First-principles data

Compound  Case  Method  Remark  Electronic energy of the doublet relative to the quartet [eV]
gaseous RhCp(thf)⁻  quartet, in loosely held pieces, anion of: (cyclopentadienyl)(tetrahydrofuran)rhodium  ωB97M-V//ωB97X-D3(BJ)  a ground state's spin is unsure  0.08
gaseous Mo(NtBu)2⁻  quartet, anion of: bis(tert-butylimido)molybdenum  ωB97M-V//ωB97X-D3(BJ)  the doublet is spin-contaminated, so the true gap may differ much  0.25